With DFT (r2SCAN), we obtain for Ba₂NbMoO₆ (Fm3̄m) (at 10 GPa) (remark: not the ground state) a net magnetic moment of 0.18 μB/atom.